At the HSE06 level, the Al<sub>Ga</sub> defect in Rh<sub>2</sub>Ga<sub>2</sub>Ge (space group P-3m1, no. 164) (1 in 12) shows a substitution energy of -0.59 eV.

At the HSE06 level, the Lu<sub>Ca</sub> defect in CaZnHf<sub>2</sub>N<sub>4</sub> (space group Cmcm, no. 63) (1 in 4) shows a theoretical width of the largest electronic gap close to E<sub>F</sub> of 1.141 eV and a theoretical HOMO-LUMO gap of 0.000 eV.

At the PET-OMAD-S (machine-learned potential) level, the Si<sub>As</sub> defect in Ga<sub>3</sub>AlP<sub>2</sub>As<sub>2</sub> (space group Amm2, no. 38) (1 in 8) shows a substitution energy of 1.40 eV.

According to EV93, ZrNi<sub>5</sub>B<sub>2</sub> (space group Immm, no. 71) has a theoretical bandgap energy of 0.00 eV.

According to DD-r2SCANH, the Te<sub>Br</sub> defect in NbOCl<sub>2</sub>Br (space group C2, no. 5) (1 in 6) has a theoretical width of the largest electronic gap close to E<sub>F</sub> of 2.064 eV, a theoretical HOMO-LUMO gap of 2.064 eV, a cell spin magnetic moment of 1 Bohr magnetons and a maximum spin magnetic moment on a single atom of 0.629 Bohr magnetons.

According to PBEsol+DMFT, La<sub>2</sub>WMoC<sub>3</sub> (space group Cm, no. 8) has a maximum dynamically screened moment of a d shell in the paramagnetic state of 0.099 Bohr magnetons and an instantaneous d-shell moment (maximum over sites) of 1.737 Bohr magnetons.

At the PET-OMat-S (machine-learned potential) level, Mg<sub>3</sub>PdZn (space group C2/m, no. 12) shows a bulk modulus of 57 GPa.

At the HSE06 level, LuPd<sub>3</sub>Au (space group Cm, no. 8) (remark: doubtful: it includes the strain energy of another functional's geometry) shows a LuPd<sub>4</sub>–LuAu<sub>4</sub> mixing energy (I4/m endmembers as reference) of -14.16 meV/atom.